{"compound": "HCOO* on hfac-precovered Ir(111) (1.9 hfac/nm²)", "system": "1.61 nm² cell, hfac: hexafluoroacetylacetonate", "method": "rev-vdW-DF2", "net QTAIM charge on the adsorbate [e]": -0.42, "adsorption-induced work function shift Δφ [eV]": -0.20, "highest harmonic vibrational frequency of the adsorbate [cm-1]": 2994}